Calculated properties

We ran r2SCAN+rVV10 on amorphous Al76Zr19Ti5 oxide (remark: a learned potential made the glass) and found that its density is 3.765 g/cm^3, its Young's modulus E is 153 GPa, its average coordination number of the cations is 5.01, its avg. bond length is 1.895 Å and its formation energy per atom (E_form) is -3.32 eV per atom.

We ran a learned potential on amorphous Si₀.₅₁Mg₀.₄Ta₀.₀₉O₁.₆₅ and found that its density is 3.161 g/cm^3, its number of atoms per unit volume is 75.54 atoms/nm³ and its average coordination number of the cations is 4.453.

When amorphous Ga10Sn8Te50S32 is calculated with r2SCAN+rVV10 (remark: a learned potential made the glass), the density is 4.892 g/cm^3, the Young's modulus E is 23.2 GPa, the mean coordination number (MCN) is 2.61, the avg. bond length is 2.598 Å and the formation energy per atom (E_form) is -0.169 eV per atom.

When amorphous Sn77Al23 oxide is calculated with r2SCAN+rVV10 (remark: a learned potential made the glass), the density is 6.008 g/cm^3, the Young's modulus E is 139 GPa, the average coordination number of the cations is 5.66, the avg. bond length is 2.024 Å and the formation energy per atom (E_form) is -2.02 eV per atom.

When amorphous InGaZnOx (In:Ga:Zn = 44:40:16) is calculated with r2SCAN+rVV10 (remark: a learned potential made the glass), the density is 6.080 g/cm^3, the Young's modulus E is 102 GPa, the average coordination number of the cations is 4.93, the avg. bond length is 2.031 Å and the formation energy per atom (E_form) is -1.84 eV per atom.

We ran r2SCAN+rVV10 on amorphous Ge₀.₄₄Se₀.₃₄Sb₀.₂₂ (remark: a learned potential made the glass) and found that its density is 5.179 g/cm^3, its Young's modulus E is 35.1 GPa, its mean coordination number (MCN) is 3.15, its avg. bond length is 2.567 Å and its formation energy per atom (E_form) is -0.0191 eV per atom.

We ran r2SCAN+rVV10 on amorphous silicon yttrium oxynitride (Si₀.₈₈Y₀.₁₂O₀.₆₈₅N₀.₈₃₇) (remark: a learned potential made the glass) and found that its density is 3.195 g/cm^3, its Young's modulus E is 175 GPa, its average coordination number of the cations is 4.34, its avg. bond length is 1.840 Å and its formation energy per atom (E_form) is -1.97 eV per atom.

We ran r2SCAN on amorphous Co56B24Zr20 (remark: a learned potential made the glass) and found that its density is 7.659 g/cm^3, its avg. bond length is 2.525 Å and its formation energy per atom (E_form) is -0.169 eV per atom.

We ran r2SCAN+rVV10 on amorphous aluminum hafnium silicon zirconium oxynitride (Al₀.₄₈Hf₀.₄₂Si₀.₀₅Zr₀.₀₅O₁.₀₁₂N₀.₄₉₉) (remark: a learned potential made the glass) and found that its density is 6.412 g/cm^3, its Young's modulus E is 155 GPa, its average coordination number of the cations is 5.00, its avg. bond length is 1.982 Å and its formation energy per atom (E_form) is -2.74 eV per atom.

When amorphous Co₀.₅₉Ta₀.₂Fe₀.₁₅B₀.₀₆ is calculated with r2SCAN (remark: a learned potential made the glass), the density is 11.00 g/cm^3, the mean coordination number (MCN) is 12.3, the avg. bond length is 2.577 Å and the formation energy per atom (E_form) is 0.0386 eV per atom.

When amorphous Sb20In18Te52S10 is calculated with r2SCAN+rVV10 (remark: a learned potential made the glass), the density is 5.591 g/cm^3, the Young's modulus E is 22.7 GPa, the mean coordination number (MCN) is 2.99, the avg. bond length is 2.819 Å and the formation energy per atom (E_form) is -0.181 eV per atom.

We ran r2SCAN+rVV10 on amorphous Te₀.₅₈Se₀.₂₂Ga₀.₁Si₀.₁ (remark: a learned potential made the glass) and found that its density is 4.956 g/cm^3, its Young's modulus E is 18.7 GPa, its mean coordination number (MCN) is 2.55, its avg. bond length is 2.592 Å and its formation energy per atom (E_form) is -0.137 eV per atom.

When amorphous Si₀.₈₆Ti₀.₀₉Sc₀.₀₅O₁.₉₈ is calculated with a learned potential, the density is 2.284 g/cm^3, the number of atoms per unit volume is 65.68 atoms/nm³ and the average coordination number of the cations is 4.079.

When amorphous Ga50Sn27W14Hf9 oxide is calculated with r2SCAN+rVV10 (remark: a learned potential made the glass), the density is 6.325 g/cm^3, the Young's modulus E is 110 GPa, the average coordination number of the cations is 5.22, the avg. bond length is 1.968 Å and the formation energy per atom (E_form) is -2.12 eV per atom.

When amorphous Ge5Se63S32 is calculated with r2SCAN+rVV10 (remark: a learned potential made the glass), the density is 3.552 g/cm^3, the Young's modulus E is 11.6 GPa, the mean coordination number (MCN) is 2.09, the avg. bond length is 2.274 Å and the formation energy per atom (E_form) is 0.0533 eV per atom.

When amorphous Hf₀.₅₁Al₀.₃₈Zr₀.₁₁O₁.₈₁ is calculated with r2SCAN+rVV10 (remark: a learned potential made the glass), the density is 7.061 g/cm^3, the Young's modulus E is 160 GPa, the average coordination number of the cations is 5.78, the avg. bond length is 2.022 Å and the formation energy per atom (E_form) is -3.54 eV per atom.